Calculated properties

We ran harmonic transition-state theory on optB88-vdW//rev-vdW-DF2 on the reaction CHC* → C2* + H* on Ni(111) (remark: the same calculation in rev-vdW-DF2 missed its lab check on barriers) and found that its decadic logarithm of the forward rate coefficient in s⁻¹ at 200 °C is 0.4, its decadic logarithm of the forward rate coefficient in s⁻¹ at 300 °C is 2.6, its decadic logarithm of the forward rate coefficient in s⁻¹ at 400 °C is 4.2 and its log₁₀(k_−1/s⁻¹), reverse step, per site with θ = 1 for each reacting adsorbate, T = 300 °C is 6.6.
When the reaction MoO2Br2(g) + H2O(g) → Mo(s) + 3/2 O2(g) + 2 HBr(g) is calculated with RPBE//rev-vdW-DF2 (remark: this method missed its lab check, putting depositions too far uphill), the ΔE_el for the reaction is 7.96 eV, the Gibbs reaction energy at 200 °C, all gases at 1 bar each is 6.84 eV, the Gibbs reaction energy at 300 °C, all gases at 1 bar each is 6.65 eV and the Gibbs reaction energy at 400 °C, all gases at 1 bar each is 6.46 eV.
We ran transition-state theory on HSE06-D3(BJ)//r²SCAN+rVV10 with a ωB97M-V cluster correction on the etch step (*O)3Si(CH3) + HF(g) + HF(g) → (*O)2SiF(CH3) + *OH + HF(g) (HF breaking the Si-O back bond, with a second HF as the proton's relay) on a-SiO2 with 4.1 Si-CH3 groups/nm² (at the silicon atom originally bound to oxygen at 1.61, 1.64 and 1.66 Å and to carbon at 1.84 Å, with the 1.66 Å bond being cleaved, 1.45 nm² slab model) (remark: r2SCAN+rVV10 missed its lab check on barriers; may include the release of crowding strain; one patch of a glass that a learned potential made; one site of one small amorphous model) and found that its log10 of the forward rate constant (s⁻¹) at 25 °C, starting from the adsorbed reactant is -7.1, its log10 of the forward rate constant (s⁻¹) at 250 °C, starting from the adsorbed reactant is 0.6 and its log10 of the forward rate constant (s⁻¹) at 600 °C, starting from the adsorbed reactant is 4.5.
We ran PBEsol on AlN (wurtzite), Fe content 4.17% of cation sites (fully relaxed, single Al46Fe2N48 SQS) (remark: the same calculation in r2SCAN+rVV10 missed its lab check) and found that its kt² is 7.1 %.
When the reaction SiH4* + Br* → SiH3* + HBr* on Si-terminated tetragonal WSi2(112) is calculated with optB88-vdW//rev-vdW-DF2 (remark: the same calculation in rev-vdW-DF2 missed its lab check), the activation barrier with respect to the separately adsorbed reactants is 1.43 eV.
When interstitial Fe next to interstitial H in diamond cubic Si in Fd-3m (charge +1, Cs symmetry) is calculated with PBEsol at r²SCAN's lattice, the ⟨d(H–Si)⟩ (defect H, 2 neighbors, 64-site cell, 1 k-point) is 1.686 angstrom.
We ran LAK on r²SCAN geometries on an O atom (bonded to 3 In; 2.56 Å from the defect) at an O vacancy holding two H (charge +2; as one H on metal and a hydroxyl; the missing O was bonded to 4 In; nearest metals In at 2.1 Å, In at 2.2 Å, In at 2.3 Å, In at 2.6 Å and In at 3.6 Å) in amorphous In-Ga-O with In:Ga = 2:1 (remark: such values missed their lab check; a learned potential made the glass) and found that its ¹⁷O C_Q is 5.17 MHz.
We ran PBE0-D3(BJ)//ωB97X-D3(BJ) on the reaction TiCl4(CO)(g) + e⁻ → TiCl4⁺(g) + CO(g) + 2e⁻ (remark: not checked against measurements) and found that its thermochemical threshold E_th(0 K) is 11.19 eV.
When a top Sn atom (originally bonded to 5 O) carrying 3 acac (the surface has 3 H on its O atoms) on (110)-oriented rutile SnO2 with a bare surface (lateral cell area of 1.29 nm²) is calculated with r²SCAN+rVV10 (remark: a state may be metastable; crowded by its periodic images; sensitive to the slab's thickness), the Bader charge on Sn is 2.66 e, the total Bader charge on the ligands is -2.02 e, the Δz(Sn), outward positive is 1.98 angstrom, the minimum bond length of the Sn atom to the surface is 2.05 angstrom and the number of remaining Sn–surface bonds is 3.
When O vacancy in the vicinity of the a-InGaZnO4/a-Al2O3 interface (distance to interface 1 = 2.0 Å, in a-Al2O3, nearest neighbors 2 × Al, 1 × In) is calculated with HSE06 (remark: one site in one model; one charge is only metastable; a lower structure may be missing; this method missed its lab check), the +2/0 CTL referenced to the VBM of amorphous Al2O3 is 2.60 eV and the E_C − E_t (+2/0, a-Al2O3) is 2.84 eV.
We ran harmonic transition-state theory on optB88-vdW//rev-vdW-DF2 on CH2OH(ads) → HCHO(ads) + H(ads) on the Rh(211) surface (remark: the same calculation in rev-vdW-DF2 missed its lab check on barriers) and found that its decadic logarithm of the forward rate coefficient in s⁻¹ at 200 °C is 8.2, its decadic logarithm of the forward rate coefficient in s⁻¹ at 300 °C is 9.0, its decadic logarithm of the forward rate coefficient in s⁻¹ at 400 °C is 9.6 and its log₁₀(k_−1/s⁻¹), reverse step, per site with θ = 1 for each reacting adsorbate, T = 300 °C is 5.4.
When P substituting for one W atom in the first layer of the W(100) surface is calculated with RPBE on rescaled rev-vdW-DF2 geometries (remark: the same calculation in rev-vdW-DF2 missed its lab check on pure metals; metastable, as the impurity lies lower away from the site), the E_form(P_W) with respect to PH3(g) − 3/2 H2(g) and solid W is -1.73 eV and the segregation energy relative to the equivalent site 4.6 Å below the surface (negative if this site is favored) is -3.70 eV.
When gaseous LuCl2 (name: lutetium dichloride) is calculated with ωB97M-V//ωB97X-D3(BJ), the Lu 6s contribution to the hole orbital after ionisation without geometry relaxation is 68 %, the Lu 5d contribution to the hole orbital after ionisation without geometry relaxation is 13 %, the vacated-MO fraction outside the free atoms' occupied AO shells (vertical ionization) is 14 % and the RMS radius of the vertically ionized orbital is 1.9 angstrom.
When the gas-phase ion-pair formation e⁻ + HfMeF → HfF⁺ + CH3⁻ + e⁻ is calculated with CCSD(T)//ωB97X-D3(BJ) (remark: not checked against measurements; the spin-orbit correction may lower a closed shell slightly too much), the thermochemical threshold E_th(0 K) is 10.10 eV.
When one adsorbed Al atom on an Pt(111) substrate is calculated with transition-state theory on PBEsol with r²SCAN+rVV10's prefactor (remark: the same calculation in r2SCAN+rVV10 missed its lab check on barriers), the per-path rate constant for hopping in the lowest-barrier direction at 25 °C is 3.9e+08 s⁻¹, the per-path rate constant for hopping in the lowest-barrier direction at 100 °C is 2.6e+09 s⁻¹, the per-path rate constant for hopping in the lowest-barrier direction at 250 °C is 2.3e+10 s⁻¹ and the per-path rate constant for hopping in the lowest-barrier direction at 400 °C is 7.5e+10 s⁻¹.
We ran rev-vdW-DF2 on solid-phase BBr3 (molecular solid, P63/m, 2 f.u. per primitive cell) and found that its ⟨B–Br⟩ is 1.911 angstrom, its shortest intermolecular d(Br···Br) is 3.78 angstrom and its closest intermolecular Br···B contact is 4.12 angstrom.
We ran PBEsol on Be2 Nb3 in P4/mbm (r2SCAN-optimized geometry) and found that its ⟨v_F⟩ is 3.60 ×10⁵ m/s.
We ran r²SCAN with spin–orbit coupling + a Boltzmann size-effect model on Pd5 Sr1 in P6/mmm (Fuchs–Sondheimer p = 0, no grain-boundary scattering, averaged over orientations) (remark: not checked against measurements; its bulk resistivity comes from a calculation that missed its lab check) and found that its ρ_film (5 nm, 295 K) is 34.1 μΩ-cm, its ρ_film (10 nm, 295 K) is 27.9 μΩ-cm, its ρ_film (20 nm, 295 K) is 24.7 μΩ-cm and its ρ_film (50 nm, 295 K) is 22.9 μΩ-cm.
When the splitting of surface-bound Mo(NH3)Br into surface-bound Mo(NH3) and one bromine adatom on the (001) face of beta-Mo2N terminated by molybdenum and nitrogen is calculated with rev-vdW-DF2 (remark: this method missed its lab check), the forward activation barrier from the adsorbed reactant is 0.15 eV.
When an In atom (bonded to 5 O; 1.91 Å from the defect) at an O vacancy (charge +2; the missing O was bonded to 1 In and 2 Ga; nearest metals In at 1.9 Å, Ga at 2.0 Å, Ga at 2.1 Å, In at 3.3 Å and In at 3.4 Å) in amorphous In-Ga-O with In:Ga = 1:2 is calculated with r2SCAN (remark: such values missed their lab check, which had only other elements; a learned potential made the glass; includes a lasting rearrangement of the glass; the sign means little, as η is near 1), the ¹¹⁵In quadrupolar coupling constant C_Q is -305 MHz and the quadrupolar asymmetry parameter η_Q is 0.95.
When an N atom (bonded to 3 C; one of 2 alike) of intact adsorbed 1,3-dimethylimidazol-2-ylidene on adsorbate-free Cu(111) (surface coverage 1.14 nm⁻²) is calculated with r²SCAN on r²SCAN+rVV10 geometries (remark: the hole is probably overscreened in this small cell), the q_Bader(N) with the core hole (hole charge included) is -1.22 e and the ΔN_Bader of the adsorbate (core-hole state minus ground state, overestimates charge transfer) is 0.70.
We ran DD-RSH-CAM on barium at the hafnium position in monoclinic hafnium oxide and found that its lowest stable charge state is -2 e.
When the gas-phase reaction RuCp2 → RuCp + Cp is calculated with a collision-limit estimate on ωB97M-V//PBE0-D3(BJ) with Lindemann falloff (remark: not checked against measurements; unsure, as CCSD(T) disagrees), the log k upper limit (base 10, k in s⁻¹) at 300 °C and 100 Pa N2 is -30.4.
When the reaction Ni(PF3)4(g) + 1/2 [Al(N(CH3)2)3]2(g) → NiAl(s) + 4 PF3(g) + 3 CH3NCH2(g) + 3/2 H2(g) is calculated with rev-vdW-DF2 (remark: this method missed its lab check, putting depositions too far uphill), the ΔE_el for the reaction is 5.89 eV, the Gibbs reaction energy at 200 °C, all gases at 1 bar each is -0.18 eV, the Gibbs reaction energy at 300 °C, all gases at 1 bar each is -1.27 eV and the Gibbs reaction energy at 400 °C, all gases at 1 bar each is -2.35 eV.